DFT results

ordered In₀.₅Ga₀.₅N(112̄0) (space group P3m1, no. 156), 5.0 Å thick / DFT (PBEsol) / ionization energy: 5.33 eV
ordered In₀.₈Ga₀.₂As₀.₈Sb₀.₂(112̄0) (space group R3m, no. 160), 4.3 Å thick / DFT (PBEsol) / ionization energy: 5.05 eV
SrCaTe2 (space group P4/mmm), (110) surface, 19.4 Å film / DFT (PBEsol) / ionization energy: 4.52 eV
YLaO₃(112̄0) (space group P3m1, no. 156), 7.6 Å thick / DFT (r2SCAN) / ionization energy: 4.34 eV
3C-SiC(110) (space group F4̄3m, no. 216), d_slab = 7.7 Å, hydrogen termination / DFT (PBEsol) / ionization energy: 5.10 eV
HfSeS (space group Cm, no. 8), sheet, number of layers: 1 / HSE06@PBE / ionization energy: 6.40 eV
GaAlScN₃(010) (space group C2/c, no. 15), 9.3 Å thick / DFT (r2SCAN) / ionization energy: 4.33 eV
ordered Cd₀.₅Zn₀.₅S(112̄0) (space group R3m, no. 160), 11.8 Å thick / DFT (PBE) / ionization energy: 5.96 eV
ordered CsO₃Br₀.₅Cl₀.₅(010) (space group Cm, no. 8), 12.8 Å thick / PBE+D4 / ionization energy: 6.47 eV
wurtzite GaN (space group P63mc), (10-10) surface, 11.2 Å film / DFT (PBE) / ionization energy: 5.68 eV; vs observed: GaN (P63mc): ionisation energy = 7.5 eV (p-type; sum of electron affinity and band gap)
fluorite-type SrF₂(110), 16.3 Å thick / DFT (PBEsol) / ionization energy: 6.52 eV; vs observed: SrF2 (Fm-3m): ionisation energy = 10.96 eV (printed as work function, Fermi energy plus half the gap)
HgCd₂S₂Te(112̄0) (space group P3m1, no. 156), 4.3 Å thick / HSEsol / ionization energy: 6.23 eV